First-principles data

According to PBEsol ΔSCF on r²SCAN geometries, an O atom (bonded to 1 Al at 1.79 Å and 1 Ta at 1.87 Å with an angle of 144°; bonded to the added Al; 2.0 Å into the amorphous Ta2O5 from the electrode's outer plane) at Al on Ti's site (0.3 Å outside the electrode's outer plane) in a stack of TiN(001)/a-Ta2O5/TiN(001) stack with 5.2 extra O atoms per nm² (remark: atoms' shifts narrowly missed their lab check; one small model of the interface; the shift's zero is unsure by a few tenths of an eV) has an O 1s CLS vs. the mean BE 3–5.5 Å from the metal in defect-free a-Ta2O5 of -0.58 eV, an initial-state term of ΔEB(O 1s) relative to the mean EB at 3–5.5 Å from the metal in defect-free amorphous Ta2O5 of -0.60 eV and a final-state contribution to the O 1s core-level shift relative to the average line 3 to 5.5 Å from the metal in defect-free amorphous Ta2O5 of 0.02 eV.
According to LAK ΔSCF on r²SCAN geometries, an O atom (neighbours Zn at 2.06 Å (which has 4 O), Zn at 2.17 Å (5 O), In at 2.22 Å (6 O), In at 2.29 Å (6 O), In at 2.29 Å (6 O)) in non-crystalline In-Zn oxide of metal composition In:Zn = 1:1 (sample 6, generated by quenching, no defect introduced) (remark: not checked against measurements; a learned potential made the glass) has an O 1s chemical shift in binding energy, referenced to the average of all O sites in the defect-free film of -0.18 eV.
According to r²SCAN ΔSCF, an O atom (neighbours Ga at 1.82 Å (which has 4 O), Ga at 1.89 Å (4 O), In at 2.18 Å (6 O); 3.84 Å from the defect) at an O vacancy holding one H (charge +1; as H on metal; the missing O was bonded to 1 In and 2 Ga; nearest metals Ga at 1.6 Å, In at 2.2 Å, Ga at 2.8 Å, In at 3.4 Å and Ga at 3.6 Å) in amorphous In-Ga oxide (In:Ga = 1:1) (remark: not checked against measurements; a learned potential made the glass; includes a lasting rearrangement of the glass; without the cell's charged background, about 0.2 eV higher per unit of positive charge) has an O 1s chemical shift in binding energy, referenced to the average of all O sites in the defect-free film of -0.15 eV.
At the HSE06 ΔSCF on r²SCAN geometries level, an O atom (neighbours Ga at 1.86 Å (which has 5 O), Ga at 1.90 Å (4 O), Zn at 2.04 Å (4 O), Zn at 2.17 Å (4 O)) in non-crystalline Ga-Zn oxide of metal composition Ga:Zn = 1:5 (sample 6, generated by quenching, no defect introduced) (remark: not checked against measurements; a learned potential made the glass) shows an O 1s chemical shift in binding energy, referenced to the average of all O sites in the defect-free film of 0.98 eV.
At the HSE06 ΔSCF level, an O atom (bonded to 3 Al at 1.77 to 1.84 Å; 3.1 Å from the defect's centre; 3.4 Å into the amorphous Al2O3 from the interface) at an O vacancy (charge 0; 1.2 Å into the amorphous Al2O3 from the interface) in a stack of amorphous InGa3Zn2O8 with an amorphous Al2O3 overlayer (remark: atoms' shifts narrowly missed their lab check; one small model of the interface; includes a wider rearrangement of the stack; atoms move off their sites) shows a defect-induced shift in the O 1s binding energy of the same atom of 0.37 eV.
At the PBEsol ΔSCF on r²SCAN+rVV10 geometries level, an O atom (in C2H6GaO; bonded to H and Ga; accepting an H bond from O) of the adsorbed product of the step O-GaEt2* + H2O → O-GaEt(OH)* + C2H6 (earlier: GaEt3 binds at O-H and loses Et as C2H6) on hydroxylated (111)-oriented slab of bixbyite In2O3 with 3.4 bridged OH groups per nm² (areal coverage of 0.56 per square nanometer) (remark: not checked against measurements; the product may have lower forms) shows an EB(O 1s) − EB(O 1s of O bonded to 2 H in gas-phase H2O) of -3.82 eV.
At the r²SCAN ΔSCF on HSE06 geometries level, an O atom (bonded to 3 Al at 1.72 to 1.91 Å; 4.0 Å from the defect's centre; 3.4 Å into the amorphous Al2O3 from the interface at the N face (000-1) of GaN) at interstitial H (charge -1; 5.2 Å into the amorphous Al2O3 from the interface at the Ga face (0001) of GaN) in a stack of Al2O3 on GaN(0001) (remark: atoms' shifts narrowly missed their lab check; one small model of the interface; the glass has partly ordered; atoms move off their sites) shows an O 1s core-level shift with respect to the mean binding energy in the interior of a-Al2O3 without the defect of -0.99 eV.
According to r²SCAN ΔSCF on HSE06 geometries, an O atom (bonded to 2 Hf at 1.97 to 2.31 Å and 1 Zr at 2.16 Å; 3.5 Å from the defect's centre; 2.3 Å into the amorphous Hf0.5Zr0.5O2 from the SiO2/Hf0.5Zr0.5O2 interface nearest the channel's lower face) at interstitial H (charge -1; 4.4 Å into the amorphous Hf0.5Zr0.5O2 from the SiO2/Hf0.5Zr0.5O2 interface nearest the channel's lower face) in a stack of Hf0.5Zr0.5O2/SiO2 on Si(001) (remark: atoms' shifts narrowly missed their lab check; one small model of the interface; includes a wider rearrangement of the stack; includes this model's interface dipole; not converged with the cell's size) has an O 1s binding energy shift with respect to the average peak position within the amorphous SiO2 on top of the channel without the defect of -2.05 eV.